Calculations on KReBr$_{6}$ (R$\bar{3}$, No. 148) with SCAN yield a magnetic moment per atom of 0.3 μB/atom.
With r²SCAN-L, we obtain for MnF$_{3}$ (C2/c, No. 15) (spin-parallel state) a magnetic moment per atom of 1.0 μB/atom.
Calculations on V$_{3}$FeAl$_{2}$C$_{2}$ (P3m1, No. 156) ((0001) biaxial strain, ε = -2%) with SOGGA yield a magnetic moment per atom of 0.2 μB/atom.
With HSE, we obtain for Ba$_{3}$Ta$_{2}$CrO$_{9}$ (P$\bar{3}$m1, No. 164) (+2% uniaxial deformation along [0001]) a magnetic moment per atom of 0.1 μB/atom.
With HSE, we obtain for AgTlCoCl$_{4}$ (I$\bar{4}$, No. 82) (moments aligned ↑↑↓) a magnetic moment per atom of 0.1 μB/atom.
Calculations on PNi2GaO6 (R3) with GGA-PBEsol yield a magnetic moment per atom of 0.0 μB/atom.
Calculations on MnPt$_{6}$Zn (P4/mmm, No. 123) with DFT-LDA yield a magnetic moment per atom of 0.5 μB/atom.
With PBEsol+SOC, we obtain for CeLuK$_{2}$F$_{8}$ (P4/mmm, No. 123) a magnetic moment per atom of 0.1 μB/atom.